compound, space group, case, theory, remark, result
hexagonal HLaPo, "P6̄m2, hexagonal", point defect Zr_La, r²SCAN with HSE06 band edges, -, unpaired electrons (charge +1) 0.00; unpaired electrons (charge 0) 1
monoclinic C₈HN₄O₂Rb(1 0 0), "P2₁/c, monoclinic", "top layer half a layer of OH, then half a layer of RbCN₂, half a layer of CN, half a layer of C, half a layer of CO, half a layer of CN, half a layer of C, half a layer of C, half a layer of CN, half a layer of CO, half a layer of C, half a layer of CN, half a layer of RbCN₂, half a layer of OH and OH, from the bulk band edges", r²SCAN+rVV10, -, electron affinity 3.96 eV
monoclinic AgO₈PdS₂(1 0 0), "C2/m, monoclinic", "top layer O, then O and S, from the bulk band edges", HSE, -, electron affinity 7.50 eV
tetragonal C₂SiV₅(1 0 1), "I4/mcm, tetragonal", "top layer half a layer of V, then V and C", r²SCAN, -, work function 3.63 eV
SrNb₀.₂₅V₀.₇₅O₃, "Pm3̄m, cubic", randomly mixed alloy, r²SCAN+U, -, mean nearest neighbour distances (V–O) 1.96 Å; mean nearest neighbour distances (Nb–O) 1.97 Å
monoclinic CsS₂Sb(1 1 0), "P2₁/c, monoclinic", "top layer Cs, then S, from the bulk band edges", r²SCAN+rVV10, -, ionization potential 4.38 eV
pyrite-type iridium(IV) oxide(1 1 1), -, "top layer 3 O, then O", r²SCAN, -, outer atoms move out from slab middle (O) -0.05 Å
monoclinic C₂ClLa₂, "C2/c, monoclinic", -, r²SCAN, -, nearest neighbours (C–C) 1.36 Å; nearest neighbours (La–C) 2.40 Å; nearest neighbours (La–Cl) 3.18 Å
polar orthorhombic zirconium(IV) oxide, -, point defect Cr_Zr, HSE, -, transition level above valence band (+2/+1) 0.41 eV; transition level below conduction band (+2/+1) 5.10 eV; transition level above valence band (+1/0) 1.12 eV; transition level below conduction band (+1/0) 4.38 eV; transition level above valence band (0/-1) 1.69 eV; transition level below conduction band (0/-1) 3.82 eV
trigonal AsO₆SbZn(0001), "P3̄1c, trigonal", "top layer half a layer of Zn, then 3 O", r²SCAN, -, calculated gap at face 2.46 eV
tetragonal Cd₂GeP₄Sn, "I4̄, tetragonal", "point defect Li_Cd, Wyckoff 2c, x = 0, y = 0.5, z = 0.25, in the chemical potential limit that most favors the defect", r²SCAN with HSE06 band edges, -, formation energy with Fermi level in mid gap 0.43 eV
monoclinic BaGeO₅Zr(1 3 0), "C2/c, monoclinic", "top layer 2 O, then O, from the bulk band edges", HSE, -, electron affinity 2.15 eV
rhombohedral Al₁₀O₁₆Zn, "R3m, rhombohedral", "point defect Si_Al, lattice site 3a (0 0 0.31), growth environment most favourable for its incorporation", r²SCAN with HSE06 band edges, further charges may be stable, formation energy with Fermi level at valence band top (charge +1) -2.82 eV
α-quartz germanium(IV) oxide, "P3₁21, trigonal", "diffusion of interstitial Mg, doubly positive", HSE, -, migration barrier (along [0 0 1]) 0.14 eV
orthorhombic Ba₂S₄Ti, "Pnma, orthorhombic", point defect Nb_Ti, r²SCAN+rVV10 with HSE06 band edges, further charges may be stable, transition level above valence band (+1/0) 2.23 eV; transition level below conduction band (+1/0) 0.73 eV
orthorhombic GdISe, "Pmmn, orthorhombic", -, r²SCAN+rVV10, -, energy above hull 7 meV/atom; cohesive energy 4.72 eV/atom; density 5.59 g/cm³; formation energy with spin-orbit coupling -1.898 eV/atom